Calculated properties

Within r²SCAN, cubic GaBi₁₂O₂₀ in I23 is found to have a real dielectric function ε1(633 nm) of 5.5 and an ε2 at 633 nm of 0.42.
rhombohedral InLi₈O₆ in R3̄ was studied in r²SCAN, where its magnetic moment per atom equals 0.07 Bohr magnetons per atom.
YSc2Zr2 in P4/mbm was studied in r²SCAN, where its real dielectric function ε1(633 nm) equals -0.95 and its ε2 at 633 nm equals 25.
Within r²SCAN, tetragonal AlSc₂Y₆ in P4₂/mnm is found to have a ρλ along the worst axis of 69.7 ×10⁻¹⁶ Ω m².
tetragonal NiTi₄Hf in P4/mmm was studied in r²SCAN, where its volume-specific absorption cross-section σ_abs/V of a small sphere in H₂O (400–700 nm) equals 16 μm²/μm³ and its volume-specific absorption cross-section σ_abs/V of a small sphere in H₂O (700–1350 nm) equals 4.0 μm²/μm³.
Within r²SCAN, monoclinic Fe₂Se₃ (iron(III) selenide) in C2/m is found to have a magnetic ordering (Curie) temperature of 462 K, a mean-field ordering temperature of 824 K, an asymptotic Curie temperature of -1420 K and a magnon energy bandwidth of 131 meV.
cubic SnSe₂ (tin diselenide) in Fd3̄m was studied in r2SCAN+rVV10 shifted to the HSE06 gap, where its α_dir(589 nm) equals 2.5 per μm and its photovoltaic efficiency limit of a 0.5 μm film from direct optical transitions equals 14.9 %.
monoclinic Cu₄La₃SrO₁₀ in Pm was studied in r²SCAN, where its magnetic moment per atom equals 0.00 Bohr magnetons per atom.
Within r2SCAN+rVV10 shifted to the HSE06 gap, trigonal CsNBr in P3̄m1 is found to have a refractive index in the long-wavelength limit of 1.55, an ε_inf of 2.41, an index of refraction n for 589 nm light of 1.57, a Δn (long-wavelength limit) of 0.044, a birefringence (λ = 589 nm) of 0.044 and a V-number of 41.
hexagonal PrLaH₂Cl₄ in P6̄m2 was studied in r2SCAN+rVV10, where its volume per atom equals 22.2 Å^3/atom.
Within r²SCAN, trigonal Ni₂LaBaP₂ in P3̄m1 is found to have an E_f of -1.08 eV atom⁻¹.
orthorhombic Ag₃TlS₂ in Pbcn was studied in HSE06, where its calculated band gap equals 1.41 eV.
Within r²SCAN, trigonal Al₂Pd₂Mg in P3̄m1 is found to have a per-atom electron population of the occupied Pd(4d) states of 9.4, an occupied Pd 4d band center relative to the Fermi level of -3.70 eV, a per-atom electron population of the occupied Al(3p) states of 2.3 and an occupied Al 3p band center relative to the Fermi level of -3.04 eV.
orthorhombic Mo₄VTi₃ in Immm was studied in r²SCAN, where its reflectivity at 450 nm equals 56 %, its reflectivity at 550 nm equals 60 %, its reflectivity at 633 nm equals 62 % and its reflectivity at 650 nm equals 62 %.
Within r2SCAN shifted to the HSE06 gap, orthorhombic SnInF₅ in Immm is found to have a refractive index in the long-wavelength limit of 1.62, an ε_inf of 2.64, an index of refraction n for 589 nm light of 1.66, a Δn (long-wavelength limit) of 0.027, a birefringence (λ = 589 nm) of 0.032 and a V-number of 24.
triclinic K₂Np₃O₁₄Te₂ in P1̄ was studied in r2SCAN+U, where its per-atom electron population of the occupied Te(5s) states equals 1.3, its band center ε_5s − E_VBM of occupied Te states equals -8.07 eV, its per-atom electron population of the occupied Te(5p) states equals 1.9, its band center ε_5p − E_VBM of occupied Te states equals -4.12 eV, its per-atom electron population of the occupied O(2p) states equals 4.6 and its band center ε_2p − E_VBM of occupied O states equals -2.45 eV.
Na2Ga2TeSe3 in C2 was studied in r2SCAN+rVV10, where its E(VB) − E(VB−1) equals 0.46 eV.
monoclinic CuBa₈N₂ in C2/m was studied in r2SCAN+rVV10, where its E_f equals -0.29 eV atom⁻¹.
tetragonal CaKP in P4/nmm was studied in r2SCAN + spin-orbit coupling, where its SOC-corrected r2SCAN band gap equals 2.25 eV.
Within r²SCAN, tetragonal PtNiBaGe₂ in I4̄m2 is found to have a volume-specific absorption cross-section σ_abs/V of a small sphere in H₂O (400–700 nm) of 25 μm²/μm³ and a volume-specific absorption cross-section σ_abs/V of a small sphere in H₂O (700–1350 nm) of 6.5 μm²/μm³.
Within r²SCAN, SrAg2Si2 in P4/nmm is found to have a reflectivity at 450 nm of 29 %, a reflectivity at 550 nm of 55 %, a reflectivity at 633 nm of 67 % and a reflectivity at 650 nm of 69 %.
monoclinic AuPd₅Sc₄ in C2/m was studied in r²SCAN, where its reflectivity at 450 nm equals 37 %, its reflectivity at 550 nm equals 46 %, its reflectivity at 633 nm equals 46 % and its reflectivity at 650 nm equals 48 %.
Within r²SCAN, Gd5Lu3O12 in I212121 is found to have an E_f of -3.76 eV atom⁻¹.
Within r²SCAN, Hf6AlSn2 in P-62m is found to have a bulk modulus B of 120 GPa.